{"formula": "NbMnAuSnSi", "sg": "P2_1/m", "xc": "r²SCAN", "maximum local moment m_max [μB]": 3.46, "μ_0M_s [T]": 0.00, "unsigned degree of spin polarisation at E_F [%]": 0.00, "energetic preference for ferromagnetism over the lowest-lying alternative ordering [meV per magnetic atom]": -30}
{"formula": "intermetallic MnAu6Zn", "sg": "C2/m", "xc": "r²SCAN", "maximum local moment m_max [μB]": 4.29, "μ_0M_s [T]": 0.00, "unsigned degree of spin polarisation at E_F [%]": 0.00, "energetic preference for ferromagnetism over the lowest-lying alternative ordering [meV per magnetic atom]": -5}
{"formula": "palladium cobalt antimonide (Pd2CoSb)", "sg": "I4/mmm", "xc": "r²SCAN", "maximum local moment m_max [μB]": 2.11, "μ_0M_s [T]": 0.00, "unsigned degree of spin polarisation at E_F [%]": 0.00, "energetic preference for ferromagnetism over the lowest-lying alternative ordering [meV per magnetic atom]": -33}
{"formula": "V4CrRh", "sg": "Cm", "xc": "r²SCAN", "maximum local moment m_max [μB]": 1.37, "μ_0M_s [T]": 0.00, "unsigned degree of spin polarisation at E_F [%]": 0.00, "energetic preference for ferromagnetism over the lowest-lying alternative ordering [meV per magnetic atom]": -6}
{"formula": "KLiLa5MoTc4O18", "sg": "Pc", "xc": "HSE", "remark": "the magnetic order is undecided", "maximum local moment m_max [μB]": 1.63, "μ_0M_s [T]": 0.09, "energetic preference for ferromagnetism over the lowest-lying alternative ordering [meV per magnetic atom]": -177}
{"formula": "FeSbO4", "sg": "I4_1md", "xc": "r2SCAN+U", "maximum local moment m_max [μB]": 4.00, "μ_0M_s [T]": 0.00, "energetic preference for ferromagnetism over the lowest-lying alternative ordering [meV per magnetic atom]": -102}
{"formula": "copper vanadium fluoride (CuVF4)", "sg": "Cmmm", "xc": "r2SCAN+U", "remark": "the magnetic order is undecided", "maximum local moment m_max [μB]": 1.88, "unsigned degree of spin polarisation at E_F [%]": 100, "energetic preference for ferromagnetism over the lowest-lying alternative ordering [meV per magnetic atom]": -28}
{"formula": "TiTaFe4SnGe", "sg": "P4/mmm", "xc": "r²SCAN", "maximum local moment m_max [μB]": 1.85, "μ_0M_s [T]": 0.00, "unsigned degree of spin polarisation at E_F [%]": 0.00}